Simulation summary

According to HSE06, the (001) surface plane of Ta3Ga2N (P4132) (film thickness 5.2 Å) (remark: doubtful: it includes the strain energy of another functional's geometry) has a surface formation energy of 2.41 J/m^2.

At the PBEsol level, the (100) surface plane of Y2ScIn2 (P4/mbm) (film thickness 11.7 Å) shows a surface formation energy of 1.42 J/m^2.

According to r²SCAN+SOC, the (110) surface plane of In6HgTe4 (P-1) (film thickness 12.1 Å) (remark: doubtful: it includes the strain energy of another functional's geometry) has a surface formation energy of 0.22 J/m^2.

At the PBEsol level, the (100) surface of BaAgSb (I41md) (4.7 Å film) shows a surface formation energy of 0.65 J/m^2.

According to HISS, the (110) surface plane of Hf4MnRh3 (P4/mmm) (film thickness 9.1 Å) (remark: doubtful: it includes the strain energy of another functional's geometry) has a surface formation energy of 1.93 J/m^2.

According to PBEsol, the (101) surface plane of WFe5Al4 (P4/mmm) (film thickness 11.3 Å) has a surface formation energy of 2.82 J/m^2.

According to HSE06, the (101) surface of Rb2TeBr4I2 (I4/m) (6.4 Å film) has a surface formation energy of 0.04 J/m^2.

At the OFR2 level, the (101) surface plane of Mg2NbPd3 (P4/mmm) (film thickness 14.1 Å) (remark: doubtful: it includes the strain energy of another functional's geometry) shows a surface formation energy of 1.77 J/m^2.

According to r²SCAN, the (10-10) surface plane of CoGa2Al6 (P-62m) (film thickness 11.8 Å) has a surface formation energy of 0.97 J/m^2.

At the PBEsol level, the (11-20) surface plane of Y2PdSe (R-3m) (film thickness 7.9 Å) shows a surface formation energy of 1.07 J/m^2.

According to BEEF-vdW, the (100) surface plane of YSc2N3 (Pmmn) (film thickness 8.1 Å) (remark: doubtful: it includes the strain energy of another functional's geometry) has a surface formation energy of 2.56 J/m^2.

According to BEEF-vdW, the (101) surface plane of NbNi (P4/mmm) (film thickness 13.2 Å) has a surface formation energy of 2.25 J/m^2.

According to r²SCAN, the (110) surface plane of PdCrO4 (I41md) (film thickness 6.7 Å) has a surface formation energy of 0.91 J/m^2.

At the HSE06 level, the (110) surface plane of Sr2Sn2Bi (Cmmm) (film thickness 13.1 Å) (remark: doubtful: it includes the strain energy of another functional's geometry) shows a surface formation energy of 0.53 J/m^2.

According to HSE12s, the (101) surface plane of Nb2Si (I4/mcm) (film thickness 7.8 Å) (remark: doubtful: it includes the strain energy of another functional's geometry) has a surface formation energy of 2.63 J/m^2.

At the HISS level, the (11-20) surface plane of La2CoAlO6 (R-3) (film thickness 5.4 Å) (remark: doubtful: it includes the strain energy of another functional's geometry) shows a surface formation energy of 1.30 J/m^2.